crystal	system	method	quadrupole coupling eQVzz/h of ⁷³Ge [MHz]	field-gradient asymmetry η	net spin on the atom (in its Voronoi cell) [electrons]
argutite (GeO₂)	cadmium atom occupying a germanium lattice site, charge -1, spin 1/2, about D2h symmetry, nucleus: Ge with 6 O at 1.79 to 1.93 Å, 3.48 Å from the atom with the most spin, mean of 4 alike	HSE06	41.4	0.30	0.000